Calculations on I substituting for Se in a sheet of PtSSe (1 in 12) with r2SCAN meta-GGA yield a substitution energy E_sub of 1.31 eV.
With HSE12s, we obtain for the NiNbGe2 (100) surface (P4/nmm, tetragonal) (11.0 Å film) a net magnetization of 0.29 μB per atom.
Calculations on MoReS3Se (Pmm2, orthorhombic) with HSE06+D3(BJ) yield a N(E) within ~0.4 eV of EF of 0.381 states/eV per atom.
With HSE12, we obtain for the LaPd2GeSb (110) surface (P4/nmm, tetragonal) (8.9 Å film) a N(E) within ~0.2 eV of EF of 0.394 states/eV per atom.
With DFT (PBEsol), we obtain for the Sr8N4O (001) surface (F-43m, cubic) (16.2 Å film) a specific surface energy of 0.46 J m-2.
Calculations on a neutral Hf-on-Ba antisite defect in BaHfAs2 (R-3m, rhombohedral) (28-atom cell) with r2SCAN meta-GGA yield a mean outward relaxation of the nearest neighbours around the defect of -0.139 angstrom and a largest host-atom relaxation distance of 0.148 angstrom.
Calculations on Li2AlGaTe4 (Pc, monoclinic) with PBE0 yield a theoretical energy band gap of 3.27 eV.
Calculations on a (101) film of FeAu4 (about 8 Å thick ({551} on the underlying cubic axes), with Hg for the outermost Au) with DFT (PBEsol) yield a net magnetization of 0.61 μB per atom.
With r2SCAN meta-GGA, we obtain for the (100) surface of Ga2STe2 (Imm2) (6.2 Å film) a VBM depth below vacuum of 5.66 eV.
Calculations on a neutral O interstitial in Rb4IrO4 (I4/m) (36-atom cell) with r2SCAN meta-GGA (remark: not the ground state) yield a largest host-atom relaxation distance of 0.186 angstrom.
With HSE06 hybrid DFT, we obtain for the (11-20) surface of Cd4ZnO5 (R3m) (7.0 Å film) a VBM depth below vacuum of 6.53 eV.
Calculations on In at the Cd position in stannite Cu2CdSnTe4 (1 in 4) with DFT-LDA (remark: doubtful: it includes the strain energy of another functional's geometry) yield a substitution energy E_sub of 0.21 eV.
With DSH, we obtain for rhombohedral lithium metaniobate (R3c, rhombohedral) a theoretical largest energy gap near the Fermi level of 6.013 eV and a theoretical energy gap between occupied and unoccupied states of 6.013 eV. In experiments on it, the band gap is 4.19 eV (ultraviolet reflectivity).
Calculations on YScTaNbO8 (P2, monoclinic) with SCAN (remark: doubtful: it includes the strain energy of another functional's geometry) yield a formation energy from the elements of -3.51 eV per atom.
Calculations on Pd2AuZn (P4/mmm, tetragonal) with r²SCAN+SOC yield a N(E) within ~0.4 eV of EF of 0.260 states/eV per atom.
With DFT-LDA, we obtain for Ge at the Sb position (3-fold site) in stibnite diantimony trisulfide (1 in 16) a total spin magnetic moment of the cell of 1 μ_B and a maximum local spin moment of 0.336 μ_B.
With DFT-LDA, we obtain for the AgZn4 (100) surface (C2/m, monoclinic) (11.8 Å film) a N(E) within ~0.2 eV of EF of 0.279 states/eV per atom.
Calculations on the CdHg2Se2Te (100) surface (Cmc21, orthorhombic) (6.6 Å film) with HISS yield a theoretical direct gap Eg,dir of 2.503 eV.
Calculations on a neutral Li interstitial in Sr2IrPdO6 (P-1, triclinic) (30-atom cell, from the pure elements) with HSE06 hybrid DFT (remark: doubtful: it includes the strain energy of another functional's geometry) yield a defect formation enthalpy ΔHf of -2.71 eV.
With r²SCAN+D3(BJ), we obtain for SrPd2InSi (P4/nmm, tetragonal) a N(E) within ~0.4 eV of EF of 0.505 states/eV per atom.
With r2SCAN meta-GGA, we obtain for a neutral C interstitial in Cu3AsTe4 (I-42m) (32-atom cell) a N(E) within ~0.4 eV of EF of 0.394 states/eV per atom.
With DFT-LDA, we obtain for Sc4AgZnGa2 (R-3m) a N(E) within ~0.4 eV of EF of 0.766 states/eV per atom.
With DFT-LDA, we obtain for BaSrMgZnN (Pmmm, orthorhombic) a theoretical energy band gap of 0.00 eV.
With rev-vdW-DF2, we obtain for Ba2Ca3Ag2 (C2/m, monoclinic) (remark: doubtful: it relaxed to a cell whose proportions differ from the given one's by over 8%; without LO-TO splitting) a highest-frequency Γ mode without LO–TO splitting of 158 cm^-1.
Calculations on the Zr3Nb2N5 (110) surface (C2/m, monoclinic) (12.0 Å film) with WC (remark: doubtful: it includes the strain energy of another functional's geometry) yield a specific surface energy of 2.63 J m-2.
With r2SCAN meta-GGA, we obtain for a neutral vacancy on the As sublattice (next to 2 Ga and 2 In) in In2Ga3PAs4 (Cm, monoclinic) (30-atom cell, from the pure elements) a defect formation enthalpy ΔHf of 2.90 eV.
With DFT (PBEsol), we obtain for Cu substituting for Fe (8-fold site) in Fe3Al2Si (P-3m1) (1 in 27) (remark: doubtful) a total spin magnetic moment of the cell of 6.306 μ_B and a maximum local spin moment of 0.344 μ_B.
With MS-B86bl, we obtain for H-phase Ti2AlC a N(E) within ~0.4 eV of EF of 0.370 states/eV per atom.
With r²SCAN-L, we obtain for Mg substituting for Al in Pt3Al (I4/mcm) (25% Mg) a N(E) within ~0.4 eV of EF of 0.656 states/eV per atom.
Calculations on the Co2Al3 (10-11) surface (R-3m, rhombohedral) (4.7 Å film) with PBEsol+DMFT yield a maximum dynamically screened moment of a d shell in the paramagnetic state of 1.349 μ_B, an instantaneous d-shell moment (maximum over sites) of 1.740 μ_B and a quasiparticle mass enhancement factor m*/mb of 3.843.
Calculations on Rb2K2AuBr2Cl (P2/m, monoclinic) with rVV10 (remark: doubtful: it includes the strain energy of another functional's geometry) yield a mixing energy relative to Rb4AuBr2Cl and K4AuBr2Cl in the P2/m structure of 5.057 meV/atom.
Calculations on a neutral vacancy on the C sublattice (next to 3 Mo and 3 W) in W3MoC4 (P-6m2, hexagonal) (32-atom cell) with rev-vdW-DF2 yield a N(E) within ~0.4 eV of EF of 0.249 states/eV per atom.